Calculated properties

## m-ZrO₂ (1̄11) slab in vacuum (P21/c, 6 cation layers), with 2 H2O taken up on each face, doped with 1 Ti for Zr per 44 Å² cell, dopants in the middle layers
LDA on r2SCAN+rVV10 geometries results
remark: not checked against measurements; sensitive to the arrangement of H
absolute difference in vacuum-level step between the doped and undoped films: 0.07 eV

## amorphous InGaZnO_x (In/Ga/Zn molar ratio 2/3/1), In atom (bonded to 5 O; 3.41 Å from the defect) at an O vacancy holding one H (charge +1; as H on metal; the missing O was bonded to 2 In and 2 Ga; nearest metals Ga at 1.9 Å, Ga at 2.4 Å, In at 2.4 Å, In at 2.8 Å and In at 3.4 Å)
LAK on r2SCAN geometries results
remark: such values missed their lab check, which had only other elements; a learned potential made the glass
indium-115 quadrupolar coupling C_Q: 298 MHz

## a-InGaZnO₄, In atom (bonded to 6 O; 3.70 Å from the defect) at an O vacancy holding one H (charge -1; as H on metal; the missing O was bonded to 2 In and 2 Zn; nearest metals Zn at 1.8 Å, Zn at 2.0 Å, In at 2.1 Å, In at 2.6 Å and Zn at 3.8 Å)
LAK on r2SCAN geometries results
remark: such values missed their lab check, which had only other elements; a learned potential made the glass; it may ionize in a larger cell; metals trap two of the electrons, and in HSE06 such forms are almost never as stable as charge +1
indium-115 quadrupolar coupling C_Q: -94 MHz

## Zn-Ti co-doped h-BN-like AlN (16.7% Zn, 16.7% Ti of cation sites), constrained to be planar, epitaxially strained to the (0001) plane of the wurtzite phase at -3% biaxial strain, single Al₃₂Zn₈Ti₈N₄₈ SQS
r2SCAN+rVV10 results
effective CN of N: 3.3
mean bond length at N sites: 1.797 Å

## interstitial O near the interface of SiO2 on Si0.5Ge0.5(001) strained to Si, 3.7 Å into the amorphous SiO2 from interface 2, bonded to 1 O + 1 Si at charge 0, bonded to 2 Si at charge -2
HSE results
remark: one site in one model; its depth differs with its charge; this method missed its lab check
a_iso (17O, atom with the most spin, q = -1): -48.6 MHz

## beta-gallium oxide [C2/m, No. 12], zinc-lithium pair (Zn_Ga–Liᵢ), global-minimum configuration found for each charge state
r²SCAN results
remark: the supercell may bias an open shell's anisotropy; not checked against measurements
rate of change of the formation energy with equibiaxial tensile strain in (001), charge +1, Fermi level at the top of the valence band: -222 meV/%
dE^f/dε under [100] uniaxial tension, charge state +1, EF = EV: -126 meV/%

## rutile TiO2 [P42/mnm], Ga on Ti's site, net spin 2 μB at charge +1 and 1 μB at charge 0
HSE results
remark: depends on the cell's size; the host also self-traps holes; such energies were too low in their lab check
E_opt (vertical), hole photoionization to the valence band from charge +1: 1.67 eV

## gaseous Hf(NCO), name: (isocyanato)hafnium
binary-encounter-Bethe (BEB) theory on G0W0 levels//ωB97X-D3(BJ) results
remark: not checked against measurements
Maxwellian electron-impact ionization rate coefficient at Te = 2 eV: 1.8e-15 m³/s
Maxwellian electron-impact ionization rate coefficient at Te = 3 eV: 8.1e-15 m³/s
Maxwellian electron-impact ionization rate coefficient at Te = 5 eV: 3.1e-14 m³/s
Maxwellian electron-impact ionization rate coefficient at Te = 10 eV: 1.1e-13 m³/s

## the reaction Si2H6* → 2 SiH3* on Si-terminated CoSi2(111) precovered with 1.3 iPr-amd per nm², 1.49 nm² cell, iPr-amd: N,N'-diisopropylacetamidinate
RPBE//rev-vdW-DF2 results
reverse reaction barrier with respect to separately adsorbed products: 2.58 eV
ETS relative to the gas-phase reactant: 2.34 eV

## aqueous [Ge(C2O4)3]²⁻, octahedral, singlet, ligand bound by 6 carboxyl O; ligand, in any protonation state: oxalate
ωB97M-V/SMD//B3LYP-D4 with no outer waters results
IAO charge on Ge: 1.73 e
mean intrinsic atomic orbital charge per oxalate ligand: -1.24 e

## amorphous InGaZnO_x (In/Ga/Zn molar ratio 10/1/1), In atom (bonded to 5 O; 3.16 Å from the defect) at an O vacancy holding two H (charge 0; as two H on metals; the missing O was bonded to 2 In and 1 Ga; nearest metals In at 1.8 Å, In at 2.1 Å, Ga at 2.9 Å, In at 3.2 Å and In at 3.5 Å)
r²SCAN results
remark: not checked against measurements; a learned potential made the glass; with the core hole its sign may differ
In 1s XPS binding energy shift (initial-state approximation) referenced to the mean of all In sites in the defect-free film: 0.08 eV
initial-state chemical shift of the In 1s XPS binding energy from the same atom's defect-free value: 0.02 eV

## pristine Al(111) after an uptake of 7.3 F atoms nm⁻², recoil ejection of AlF from the surface, kick along the outward normal to the group AlF as a whole with ligands that it shared with its neighbours, which has 7 Al-Al and 1 F-Al bonds to the surface and whose Al lies 4.69 Å below the highest atom, 0.83 nm² cell at 0 K
r²SCAN results
remark: this method missed its lab check on differences between elements' cohesive energies
neutral AlF removal energy at frozen geometry: 4.17 eV